DFT results

r2SCAN gives TiTaC2 in Pmmn, no. 59 (ε_[100] = +1.6%, uniaxial) a maximum distance from Ta to its first-shell neighbors of 2.240 Å and an avg. transverse strain εT of -0.311 %.
r2SCAN predicts that TaTiWMo in Pmmn, no. 59 (ε_[100] = -3%, uniaxial) has a maximum distance from Ta to its first-shell neighbors of 2.808 Å and an avg. transverse strain εT of 1.087 %.
PBE predicts that TiTaSi4 in F222, no. 22 (-1.5% equibiaxial strain in (001)) has a maximum distance from Ta to its first-shell neighbors of 2.783 Å and a perpendicular strain ε⊥ along the (001) normal of 0.605 %.
r2SCAN gives TaVP2 in C2 (-0.5% biaxial strain in the (001) plane) a maximum distance from Ta to its first-shell neighbors of 2.555 Å and a perpendicular strain ε⊥ along the (001) normal of 0.218 %.
PBE predicts that TaSiCSn in Pmm2, no. 25 (at 20 GPa) has a maximum distance from Ta to its first-shell neighbors of 2.890 Å and a volumetric strain of -12.07 %.
PBE predicts that TaNbP2 in Imm2, no. 44 (+1% equibiaxial strain in (001)) has a maximum distance from Ta to its first-shell neighbors of 2.559 Å and a perpendicular strain ε⊥ along the (001) normal of -0.899 %.
PBEsol gives Ti2TaNi2PdGe3 in Amm2, no. 38 (-1.5% equibiaxial strain in (001)) a maximum distance from Ta to its first-shell neighbors of 3.277 Å and a perpendicular strain ε⊥ along the (001) normal of 1.416 %.
PBE gives TaNb2C3 in Immm, no. 71 a maximum distance from Ta to its first-shell neighbors of 2.238 Å.
PBEsol gives Ti3TaSi8 in Cm, no. 8 (ε_[010] = +2.4%, uniaxial) a maximum distance from Ta to its first-shell neighbors of 2.844 Å and an avg. transverse strain εT of -0.648 %.
PBEsol gives TaNbW2 in P2/m, no. 10 (ε_[100] = -1%, uniaxial) a maximum distance from Ta to its first-shell neighbors of 2.783 Å and an avg. transverse strain εT of 0.374 %.
PBEsol predicts that TaMo5N6 in C2/m, no. 12 (at 6 GPa) has a maximum distance from Ta to its first-shell neighbors of 2.166 Å and a volumetric strain of -1.548 %.
r2SCAN gives LaPb2TaO6 in C2/m, no. 12 (+1.2% equibiaxial strain in (001)) a maximum distance from Ta to its first-shell neighbors of 2.025 Å and a perpendicular strain ε⊥ along the (001) normal of -1.846 %.